First-principles data

Crystal, Space group, Case, Theory, Remark, Result
non-crystalline In–Ga–Zn oxide with [In]:[Ga]:[Zn] = 3:2:1, -, "O atom (neighbours Ga at 1.82 Å (which has 3 O), In at 2.15 Å (5 O), In at 2.20 Å (6 O); 3.65 Å from the defect) at an O vacancy holding one H (charge 0; as H on metal; the missing O was bonded to 1 In, 1 Ga and 2 Zn; nearest metals Zn at 1.9 Å, Ga at 1.9 Å, Zn at 2.4 Å, In at 2.4 Å and Ga at 2.6 Å)", HSE06 on r²SCAN geometries, a learned potential made the glass; this form is never the stable one in HSE06, s-orbital spin population in the atom's PAW sphere 0.003 electrons; p component of the local spin magnetization in the PAW sphere 0.061 electrons
the reaction Ir(CH2CHCH2)3* → Ir(CH2CHCH2)2(CH2CHCH)* + H* on Ir(111), -, -, harmonic transition-state theory on RPBE//rev-vdW-DF2, "the reactant is unbound in this method, so this means little", log10 of the rate constant of the forward reaction in s⁻¹ at 200 °C 5.0; log10 of the rate constant of the forward reaction in s⁻¹ at 300 °C 6.3; log10 of the rate constant of the forward reaction in s⁻¹ at 400 °C 7.2
"beryllium-doped Hf0.5Zr0.5O2, antipolar orthorhombic phase (Pbca), 3.12% of cation sites doped, 1.56% of oxygen sites vacant as compensation", -, "clamped to the polar phase's (111) plane at +2% biaxial strain, in its own lowest orientation, one quasi-random Zr16Hf15BeO63 cell", r²SCAN+rVV10, -, average Bader charge of Be 1.76 e; average Bader charge of Hf 2.73 e; average Bader charge of Zr 2.69 e; average Bader charge of O -1.36 e
reaction Ni(EtCp)2* → Ni(cyclo[C(CHCH3)CHCHCHCH])(EtCp)* + H* on Ni/Si-terminated NiSi(111) precovered with 3.9 I per nm², -, 1.54 nm² cell, RPBE//rev-vdW-DF2, "the layer rearranges into a higher form than its reference, and a lower one may exist; the reactant is unbound in this method, so this means little", energy barrier for the surface reaction from the adsorbed initial state 0.88 eV
single Sb adatom on uncoated InAs(110), -, -, transition-state theory on r²SCAN+rVV10, this method missed its lab check on barriers, site-to-site jump frequency per path along the second-easiest direction at 25 °C 2.7e-06 s⁻¹; site-to-site jump frequency per path along the second-easiest direction at 100 °C 0.011 s⁻¹; site-to-site jump frequency per path along the second-easiest direction at 250 °C 150 s⁻¹; site-to-site jump frequency per path along the second-easiest direction at 400 °C 30000 s⁻¹
gaseous Y(EtCp)3, -, name: tris(ethylcyclopentadienyl)yttrium, G0W0@ωB97X-D3(BJ)//ωB97X-D3(BJ), not checked against measurements, "BE of occupied level 7 (levels counted from the highest, degeneracies grouped) 13.0 eV; BE of occupied level 8 (levels counted from the highest, degeneracies grouped) 13.3 eV; BE of occupied level 9 (levels counted from the highest, degeneracies grouped) 13.4 eV; BE of occupied level 10 (levels counted from the highest, degeneracies grouped) 13.6 eV; BE of occupied level 11 (levels counted from the highest, degeneracies grouped) 14.4 eV; BE of occupied level 12 (levels counted from the highest, degeneracies grouped) 15.3 eV"
ditantalum carbide, "P-3m1, #164", "Li impurity, rich limits set by the pure elements or spontaneous vacancies, ignoring other compounds", optB86b-vdW on r²SCAN geometries, the same calculation in r2SCAN missed its lab check, "Q (V_Ta mechanism, equilibrium, Ta-rich, from the most stable site) 7.95 eV; equilibrium activation energy for diffusion by the Ta vacancy mechanism, relative to its most stable site (C-rich limit) 6.96 eV"
In-adatom-stabilized clean InN(000-1)-(2×2) surface, -, "reaction C3H8(g) → CH(CH3)2* + H* (dissociative adsorption; CH(CH3)2 goes to the In adatom and H to the N rest atom) at an adatom and the nearest rest atom (bare In and bare N), 1.30 nm² cell", r²SCAN+rVV10, -, "R(C-In) in the transition-state geometry, new bond 3.91 Å; R(H-N) in the transition-state geometry, new bond 1.39 Å; d(C–H) at the TS (bond cleaved) 1.25 Å; lower bound on the imaginary vibrational wavenumber of the transition state 1038 cm⁻¹"
the reaction 1/14 Mo5Si3(s) + SiH2Cl2(g) → 5/14 MoSi2(s) + 1/2 SiCl4(g) + H2(g), -, -, r²SCAN+rVV10//rev-vdW-DF2, not checked against measurements, "reaction energy (electronic) -0.38 eV; ΔG_rxn (200 °C, each gas at 1 bar) -0.55 eV; ΔG_rxn (300 °C, each gas at 1 bar) -0.58 eV; ΔG_rxn (400 °C, each gas at 1 bar) -0.61 eV"
gas-phase conversion of Ta(CH3O)(CH3)2Cl2 to Ta(CH3O)2(CH3)Cl2 via protonolysis by CH3OH with release of CH4, -, -, ωB97M-V//ωB97X-D3(BJ), this method missed its lab check on activation energies, activation enthalpy at 298 K relative to the separated reactants on the singlet surface 12.1 kJ mol⁻¹
"rutile GeO2:Si (P42/mnm) with Si_Ge on 6.25% of Ge sites, 2.2×10²¹ cm⁻³", -, "periodic array of neutral dopants, at the undoped r2SCAN lattice, no spin-orbit coupling", TASK on r²SCAN geometries, not checked against measurements, free carriers per dopant in the host bands 0.00
pristine Mo(110), -, "O atom (bonded to C and Si) of intact adsorbed SiPh(OMe)3, coverage 0.65 per nm²", r²SCAN ΔSCF on r²SCAN+rVV10 geometries, not checked against measurements, "initial-state part of the O 1s shift (relative to O bonded to C and Si in gaseous SiPh(OMe)3, after adding the adsorbate-free surface's work function) 1.69 eV"
bare rutile TiO2(110), -, "C atom (in CHO2; bonded to H and 2 O) of reacted HCOOH (split into CHO2 (on Ti) and H (on O)), coverage 0.87 per nm²", PBEsol ΔSCF on r²SCAN+rVV10 geometries, "other products may be lower; less sure, as electrons probably drifted into a level that the hole pulls down", "EB(C 1s) (adsorbate-free surface E_vac = 0, calibrated to one experimental line) 294.23 eV"
a-HfO2 (6.7 OH/nm²), -, "N atom (bonded to 2 C and Ta; one of 4 alike) of intact adsorbed Ta(NMe2)5, coverage 0.84 per nm²", r²SCAN ΔSCF on r²SCAN+rVV10 geometries, "not checked against measurements; one small patch, and a learned potential made the glass; a bond of the surface opens", "core-level N 1s binding-energy shift relative to N bonded to 2 C and Ta in gaseous Ta(NMe2)5, a mean over 5 such atoms -0.52 eV; initial-state component of the N 1s core-level shift (CLS) with respect to N bonded to 2 C and Ta in the free Ta(NMe2)5 molecule, averaged over the 5 such atoms 0.38 eV; final-state contribution to the N 1s core-level shift vs. N bonded to 2 C and Ta in gas-phase Ta(NMe2)5, averaged over 5 such atoms -0.90 eV"
amorphous SiO2 with 4.1 OH per nm², -, "band of the O-H stretch of weakly hydrogen-bonded OH bonded to Hf and Si (one mode per cell) at the reacting site after the step O-H* + O-Hf(OH)3* → (O)2Hf(OH)2* + H2O (earlier: HfCl4 binds at O-H and loses Cl as HCl, then H2O replaces the grafted group's Cl with OH, releasing HCl (three times)), 1.5 nm² cell", PBEsol, "such values missed their lab check in r2SCAN+rVV10; one small patch, and a learned potential made the glass; the product may have lower forms", harmonic normal-mode frequency 3552 cm⁻¹
amorphous In-Zn oxide (In:Zn = 1:2), -, "Zn atom (bonded to 4 O at 1.97 to 2.00 Å), defect-free, quenched sample 5", LAK on r²SCAN geometries, such values missed their lab check; a learned potential made the glass, zinc-67 quadrupolar coupling C_Q 17.0 MHz
a shorted capacitor of tetragonal (P4mm) PbZr0.5Ti0.5O3 (001) between Cr(001) electrodes, -, "17 cation planes thick, ending in PbO, ordered alloy, bcc Cr strained to fit the film, abrupt single-domain model", spin-polarized r²SCAN+rVV10 on geometries relaxed without spin, "the same calculation in r2SCAN+rVV10 missed its lab check; sensitive to spin; a band edge is near the Fermi level in r2SCAN+rVV10, so carriers may spill into the film; electrons in the film probably pin an interface's barrier; includes any change in the interface's bonding", change in electron Schottky barrier height on polarization reversal (P away from minus toward the electrode) -0.15 eV
near-interface interstitial O atom in the Al2O3-on-Al0.25Ga0.75N(0001) stack, -, "0.5 Å into the Al0.25Ga0.75N from interface 1, the Ga face, (0001), of Al0.25Ga0.75N against Al2O3, bonded to 1 Al + 3 Ga at charge +2, bonded to 1 Al + 2 Ga at charge -2", TASK, one site in one model; a metastable level in HSE06; includes a wider rearrangement of the stack; the defect moves or rebonds away from this site; its depth differs with its charge; the same calculation in HSE06 missed its lab check, (-1/-2) charge transition level above the VBM of Al0.25Ga0.75N 2.39 eV
"a 6-atom Nb cluster on Ru(0001), with a full layer of H in fcc hollows", -, "lowest form found, unreacted with the surface", PBEsol, "the same calculation in r2SCAN+rVV10 missed its lab check; a larger cell may hold a lower, longer shape; rests on an intact structure that is metastable against reacting with the surface; a cluster reacted with the surface in this method", "energy released per atom when isolated adatoms aggregate into the cluster (positive if exothermic) 0.35 eV; detachment energy of one atom to an isolated adatom 1.05 eV; energy per atom relative to the bulk metal 1.26 eV; E_4 + E_2 − EN (adsorbed clusters, N the total number of atoms) 2.25 eV; E_3 + E_3 − EN (adsorbed clusters, N the total number of atoms) 2.08 eV"
platinum dialuminide, "Fm-3m, #225", "vacancy-mediated migration of osmium, on Al's site, paired with a vacancy of Al", r2SCAN, not checked against measurements; activation energies built on it missed their lab check, "migration energy for three-dimensional diffusion 2.71 eV; highest saddle-point energy for solute jumps, relative to the most stable solute–vacancy pair 2.71 eV"
In-Zn-O in the amorphous phase (In:Zn at. ratio 1:1), -, "Zn atom (neighbours O at 1.95, 1.96, 2.05 and 2.18 Å; H at 1.83 Å; nearest metal Zn at 2.76 Å; 1.83 Å from the defect) at an O vacancy with one H 4.6 Å away (charge -1; as H on metal; the missing O was bonded to 3 In and 1 Zn; the metals nearest to the vacant site are In at 1.7 Å, In at 2.3 Å, In at 2.5 Å, In at 2.5 Å and Zn at 3.5 Å)", r²SCAN ΔSCF, "not checked against measurements; a learned potential made the glass; it may ionize in a larger cell; metals trap two of the electrons, and in HSE06 such forms are almost never as stable as charge +1; without the cell's charged background, about 0.2 eV higher per unit of positive charge", zinc 2p core-level binding energy minus its mean value in the film without defects -0.22 eV
Ga-Zn-O in the amorphous phase (Ga:Zn at. ratio 1:1), -, "Ga atom (neighbours O at 1.80, 1.88, 1.88 and 1.88 Å; nearest metal Zn at 2.96 Å), defect-free, quenched sample 7", r²SCAN ΔSCF, not checked against measurements; a learned potential made the glass, gallium 2p core-level binding energy minus its mean value in the film without defects -0.14 eV
InGaZnO4 (R3m) with Sb on 11.1% of the Ga sites (1.4×10²¹ cm⁻³), -, "crystal with Ga and Zn in separate layers, periodic array of neutral dopants, at the undoped r2SCAN lattice, site symmetry m, no spin-orbit coupling", r2SCAN, "not checked against measurements; another form is close in energy, and other methods may prefer it", "calculated mean energy of the in-gap impurity band above the valence band maximum 1.61 eV; calculated lower edge of the in-gap impurity band relative to the VBM 1.04 eV; calculated high-energy edge of the impurity band in the forbidden gap, measured from the top of the valence band 1.75 eV; proportion of in-gap impurity band states occupied by electrons 100 %; percentage antimony character of the dopant-induced band in the gap 29 %; total projected weight of the in-gap impurity states on Sb's neighbors 46 %"
TiAlN2, I41/amd, "interstitial S, S takes a site of N and pushes that atom out, under 1 bar of S2, if no compound forms", r²SCAN+rVV10 on rescaled r²SCAN geometries, "not checked against measurements; the small cell strains the interstitial, raising its energy", log₁₀ solubility of S (S/host atomic ratio) at 100 °C -80.0; log₁₀ solubility of S (S/host atomic ratio) at 400 °C -46.6; log₁₀ solubility of S (S/host atomic ratio) at 800 °C -31.1